First-principles data

C10H12Sb2O4 [P-1] by rVV10 -> CBM effective mass 1.75 m0
SrCu2SiS4 [P-42c] by DFT (PBEsol) (remark: doubtful) -> CBM effective mass 0.27 m0
CS2 [P42/mnm], +1.5% biaxial strain parallel to (001) by r²SCAN+D3(BJ) -> cell volume per atom 27.2 Å³/atom
NbSnAs [P4/nmm], at the lattice parameters of NbGeAs by vdW-DF-C09 -> D(E) averaged from about 0.2 eV below to about 0.2 eV above EF 0.293 states/eV per atom
high-pressure clinoenstatite (MgSiO3) by r²SCAN+rVV10 -> theoretical band-gap energy 5.50 eV; vs lab value: MgSiO3 (enstatite, Pbca): band gap = 8.8 eV (300 K, normal-incidence specular reflectance)
C5H9I4Hg2NO2 [P1] by rVV10 (remark: doubtful) -> directionally averaged hole effective mass (harmonic mean) 1.226 m0
GdSH [P4/nmm], under 4 GPa pressure by DFT (PBEsol) -> theoretical band-gap energy 0.00 eV
Ag2P2S7 [C2/m] by hybrid DFT (HSE06) (remark: doubtful: it includes the strain energy of another functional's geometry) -> formation enthalpy 0.12 eV per atom
TiN [F-43m] by MACE-MPA-0 (machine-learned potential) -> total energy with respect to the WC structure type 36.95 meV/atom
SrMg2P2O8 [P-3] by DFT (r2SCAN) -> cell volume per atom 14.3 Å³/atom
Hg2Be4S3Se3 [P3m1] by TASK -> CBM effective mass 0.34 m0
LiReO4 [I41cd] by DFT (r2SCAN) (remark: doubtful) -> directionally averaged hole effective mass (harmonic mean) 5.607 m0